DFT results

Calculations on an In atom (bonded to 6 O; 3.59 Å from the defect) at an O vacancy holding one H (charge +1; as H on metal; the missing O was bonded to 2 In, 1 Ga and 1 Zn; nearest metals Ga at 1.8 Å, In at 2.2 Å, In at 2.3 Å, Zn at 2.4 Å and In at 3.6 Å) in amorphous InGaZnO4 (cooled at 270 K/ps) with r2SCAN (remark: not checked against measurements; a learned potential made the glass; without the cell's charged background, about 0.2 eV higher per unit of positive charge; with the core hole its sign may differ) yield an initial-state In 1s binding-energy shift (relative to its element's mean in the defect-free film) of -0.06 eV and an initial-state In 1s binding-energy shift (relative to the same atom without the defect) of 0.12 eV.